Calculated properties

We ran GGA-PBEsol on the band of the bend of OH bonded to Si (the higher in wavenumber of 2 such; one mode per cell) at the reacting site before the step Hf-O-H* + ZnEt2 → Hf-O-ZnEt* + C2H6 (earlier: HfCl4 binds at O-H and loses Cl as HCl, then H2O replaces the grafted group's Cl with OH, releasing HCl (three times)) on alpha-cristobalite SiO2 (101) surface carrying 4.9 × 10¹⁴ single silanols/cm² (1.6 nm² surface cell) (remark: such values missed their lab check in r2SCAN+rVV10) and found that its harmonic vibrational frequency is 1106 cm-1.